DFT results

formula, case, method, remark, isotropic hyperfine coupling constant of ¹⁷⁷Hf [MHz], dipolar ¹⁷⁷Hf hyperfine coupling constant T (A∥ = a_iso + 2T) [MHz]
monoclinic hafnium oxide, "nitrogen replacing oxygen neighboring nitrogen replacing oxygen, charge +1, spin 1/2, on the O site with 3 Hf at a mean 2.08 Å and the O site with 3 Hf at a mean 2.08 Å, about C1 symmetry, nucleus: Hf with 6 O at 2.04 to 2.26 Å and 1 N at 2.19 Å, 3.04 Å from the atom with the most spin", PBEsol on HSE06 geometries, the isotropic part lacks core polarization, 81.0, 6.84